Calculated properties

Q: What does r2SCAN with HSE06 band edges give for the Mg_i defect in Mg2O4Ti in P4_122, No. 91 (remark: further charges may be stable)?
A: The emission width at 300 K (hole capture at charge +1) is 0.68 eV.

Task: estimate the r2SCAN meta-GGA result for the (310) surface of NaBa4Sb3O12 in Im-3m (ending in O (out of 3 O) over O, from the bulk band edges).
Answer: ionization energy 5.55 eV

Task: estimate the r2SCAN meta-GGA result for a (110) slab of Al6Fe in Cmcm, No. 63 (terminated by Al over 2 Al).
Answer: work function 4.27 eV

Task: estimate the r2SCAN meta-GGA result for a (001) slab of yavapaiite-type BaHfO8P2 (terminated by a half layer of Ba over O).
Answer: outer atoms move out from slab middle (Ba) -0.33 Å

Q: What does r2SCAN meta-GGA give for a disordered solid solution of ZrZnV in Fd-3m, No. 227?
A: The volume is 16.9 Å³/atom.

Task: estimate the r2SCAN+rVV10 with HSE06 band edges result for the N_S defect in P6S18Zn4 in C2/m, No. 12 (Wyckoff position 4i (0.4, 0, 0.12), at the chemical potential limit that most favours the defect).
Answer: formation energy with Fermi level in mid gap 1.40 eV

Task: estimate the r2SCAN meta-GGA result for Ge_La-H_i in A-La2O3.
Answer: binding energy (positive if they attract) (Ge_La(+1) + H_i(+1) → Ge_La–H_i(+2)) 0.74 eV

Task: estimate the r2SCAN+rVV10 result for AgPb4O4Cl in P4/n.
Answer: exfoliation energy 36.4 meV/Å², exfoliation energy 121 meV/atom and layer ionisation energy 5.83 eV

Q: What does HSE06 hybrid DFT give for Sn on Bi's site in Bi(HSeO3)(SeO3) in Cc?
A: The transition level above valence band (+1/-1) is 2.60 eV and the transition level below conduction band (+1/-1) is 2.27 eV.

Q: What does r2SCAN meta-GGA give for a random alloy of Ca0.625Cr0.375O in Fm-3m (remark: The cell didn't keep the structure that is given, since it was strained by 5%, so its values are those of a distorted form)?
A: The mean sizes of spin moments in atomic spheres (Cr) is 2.98 μB.

Task: estimate the r2SCAN+rVV10 result for PdV2Se4S2 in C2/m.
Answer: layer thickness between outermost nuclei 3.39 Å, layer spacing in the crystal 5.95 Å and shortest contact between layers 3.54 Å

Task: estimate the r2SCAN meta-GGA result for a dilute Cu dopant in O8Ru3Ti in Immm, No. 71 (remark: it replaces Ti).
Answer: heat of solution at saturation 0.38 eV, change of volume -0.6 Å³ per solute atom and solute moment 0.7 μB